Computed values

r2SCAN+rVV10 run on fluorinated m-HfO2(-111) with 18.3 F/nm², ligand transfer F* + HBr → Br* + HF, which hands Br to a top Hf atom (originally bonded to 5 F and 3 O), in-plane supercell area: 1.31 nm2 (remark: the saddle covers only part of the step; the starting site has a lower form; the surface is metastable, as it has a lower form) finished: bromine-hafnium distance in the transition-state geometry, for the bond that forms = 2.48 Å, hydrogen-fluorine distance in the transition-state geometry, for the bond that forms = 0.94 Å, hydrogen-bromine distance in the transition-state geometry, for the bond that breaks = 2.54 Å, lower bound on the imaginary frequency of the transition state = 358 cm⁻¹
r2SCAN ΔSCF run on amorphous HfO2 sandwiched between Ti3AlC(001) electrodes, Al atom (bonded to 1 N at 1.84 Å and 7 Ti at 2.79 to 3.17 Å; bonded to the added N; in the electrode's outer plane) at N on O's site (1.6 Å into the amorphous HfO2 from the electrode's outer plane) in a stack (remark: atoms' shifts narrowly missed their lab check; one small model of the interface; the stack's own moments are left out; the frozen core made Al's shifts 12% off in test molecules) finished: Al 2p binding energy shift with respect to the same atom without the defect = -0.41 eV
r2SCAN+rVV10 run on pyridine adsorbed on hydroxylated monoclinic ZrO2(-111), with 2.3 terminal OH, 2.3 bridging OH and 2.3 H2O per nm², adsorbed as the whole molecule, 0.75 per square nanometre finished: shortest N_ads–Zr_surf bond distance = 2.45 Å, largest Δr(C–N) upon adsorption = 0.010 Å
r2SCAN+rVV10//rev-vdW-DF2 run on dissociation of adsorbed SiICH3 into adsorbed CH3 and SiI on Si-terminated C49 TiSi2(021) (lattice parameters a < c < b) (remark: the same calculation in rev-vdW-DF2 missed its lab check) finished: ETS − EIS, with the adsorbed reactant as initial state = 1.31 eV
HSE06 run on alpha-AlF3, vanadium-on-Al substitution (remark: less sure for a partly filled d or f shell; the host's gap may be too narrow; this method missed its lab check) finished: (+/0) CTL above the VBM = 3.46 eV, (+/0) CTL below the CBM = 7.08 eV, (0/−) CTL above the VBM = 7.30 eV, (0/−) CTL below the CBM = 3.24 eV
r2SCAN + T-matrix and Boltzmann transport run on zinc-blende ZnSe, vacant Se lattice site, defects of charge +2 at 1×10²⁰ cm⁻³, 300 K, single-mode relaxation time approximation, no scattering by free electrons or holes (remark: this method missed its lab check on dopants that give free carriers; the defect's scattering is probably a little low; a lower structure may have been missed; this charge state may not be the stable one) finished: vibrational frequency below which modes carry 50% of the phonon heat flux = 1.1 THz, phonon mean free path (MFP) at which cumulative κ reaches 50% of the total = 110 nm
r2SCAN+rVV10 run on O vacancy near the SiO2/polar-GaN interfaces, 3.0 Å into the amorphous SiO2 from interface 1, the Ga face, (0001), of GaN against SiO2, total charge 0, reaction: among the atoms of Si-Si + a free H atom, a step that breaks Ga-O and forms Si-H (remark: one path at one site in one model; the start was held apart, and is no minimum; not checked against measurements) finished: initial-state total energy relative to the neutral site and atomic H in vacuum = -1.31 eV
r2SCAN on HSE06 geometries run on antiferrodistortive SrTiO3, Ag-on-Ti substitution, charge -1, spin 1, about C1 symmetry, nucleus: O with 1 Ti at 1.84 Å, 1 Ag at 2.09 Å and 3 Sr at 2.57 to 2.77 Å, 2.09 Å from the atom with the most spin, mean of 3 alike (remark: some of the distortion may be the host's own) finished: ¹⁷O nuclear quadrupole coupling e²Qq/h = -3.71 MHz, net spin within the atom's Voronoi cell = 0.147 electrons
HSE06 on r2SCAN geometries run on a-In-Zn-O (cation ratio In:Zn = 1:5), O atom (bonded to 4 Zn; 2.67 Å from the defect) at interstitial H (charge -1; as H on metal; nearest metals Zn at 1.7 Å, Zn at 1.7 Å, Zn at 1.7 Å, Zn at 3.3 Å and Zn at 3.4 Å) (remark: such values missed their lab check; a learned potential made the glass; usually not the lowest form at this charge; the sign means little, as η is near 1) finished: ¹⁷O NMR quadrupolar coupling parameter C_Q = -2.99 MHz
r2SCAN run on cubic Rh (space group Fm-3m, cubic), (111) cleavage with Ti replacing Rh atoms at the fracture plane, Γ_Ti = 4.0 nm⁻² (1 per 4 primitive 2D cells), cell charge q = 0, cleavage between atomic planes spaced by 2.19 Å, pre-cleavage state with Ti in the host (remark: r2SCAN probably overstates the clean faces' magnetism) finished: Bader charge on Ti = 1.54 e, d_min(Ti-Rh) = 2.684 Å, out-of-plane expansion at the sheet = 0.05 Å
DD-PBE0 on HSE06 geometries run on wurtzite AlN (space group P63mc, hexagonal), B-on-Al substitution neighboring a N monovacancy, charge 0, spin 1/2, about Cs symmetry, nucleus: Al with 4 N at 1.88 to 1.91 Å, 2.87 Å from the atom with the most spin, mean of 2 alike, the lower in isotropic coupling's size of 2 such (remark: the isotropic part lacks core polarization) finished: isotropic component of the aluminum-27 hyperfine interaction = 13.3 MHz, ²⁷Al anisotropic hyperfine constant b (A∥ = a + 2b) = 1.69 MHz
B3LYP-D4/C-PCM run on the third transition state in the aqueous cleavage of the Ga-O bond of Ga(OH)2(H2O)-OSn(OH)3 (a cluster model of an oxide of In, Ga, Zn or Sn, such as IGZO or ITO) by oxalic acid, 3 further explicit waters, etchant at 1 mol/L, a path on which the metal first binds the new group; at this point: Ga-O breaks finished: imaginary frequency magnitude = 70 cm⁻¹